Compound & Space group & Case & Method & Result \\
\hline
Mo2WNi3AlGe2 & Pm & - & r2SCAN+rVV10 & electronic DOS in a window of about ±0.2 eV centered on the Fermi energy 0.804 states/eV per atom \\
MnPd2Sb & #225 & keeping the MnNi2Sb lattice & LDA & electronic DOS in a window of about ±0.2 eV centered on the Fermi energy 0.464 states/eV per atom; average Fermi velocity 5.561 10⁵ m/s; DOS spin polarization near E_F -20.14 %; maximum site-projected spin moment 3.346 μ_B \\
CuAl8 & I4/mmm & - & LDA & electronic DOS in a window of about ±0.2 eV centered on the Fermi energy 0.328 states/eV per atom \\
ordered Mg0.25Cd0.75O & #47 & -1.5% equibiaxial strain in (001) & AM05 & electronic DOS in a window of about ±0.2 eV centered on the Fermi energy 0.068 states/eV per atom; strain-induced change in total energy 4.468 meV per atom; average in-plane normal stress (+ tensile, − compressive) -3.879 GPa \\